Calculated properties

Task: estimate the DD-PBE0 on HSE06 geometries result for Y on Hf's site next to interstitial Li in monoclinic HfO2 (P21/c) (charge -1, spin 1/2, about C1 symmetry, nucleus: Hf with 7 O at 2.05 to 2.26 Å, 5.62 Å from the atom with the most spin) (remark: this charge is never the stable one).
Answer: integrated spin magnetization in the atom's Voronoi volume 0.011 electrons